Simulation summary

Q: What does r2SCAN give for NbScZn17 in R3m?
A: The resistivity times mean free path along worst axis is 24.6 ×10⁻¹⁶ Ω m².

Task: estimate the r2SCAN result for Sr2TeI2 in P-3m1.
Answer: r2SCAN gap without the coupling 3.12 eV

Q: What does r2SCAN give for Ca2GaVO6 in P21/c?
A: The electron density of states mass is 4.4 m_e, the effective density of conduction states at 300 K is 2.3e+20 per cm³, the distance to the next conduction band is 0.00 eV, the hole mass is 3.5 m_e, the hole density of states mass is 8.0 m_e and the effective density of valence states at 300 K is 5.7e+20 per cm³.

Q: What does r2SCAN give for Y2Pd2Bi in P4/mbm?
A: The electrons per atom (filled shells, Y 4d) is 2.0, the band centre from the Fermi level (filled shells, Y 4d) is -2.56 eV, the electrons per atom (filled shells, Pd 4d) is 9.3, the band centre from the Fermi level (filled shells, Pd 4d) is -3.34 eV, the electrons per atom (filled shells, Bi 6s) is 1.7 and the band centre from the Fermi level (filled shells, Bi 6s) is -11.44 eV.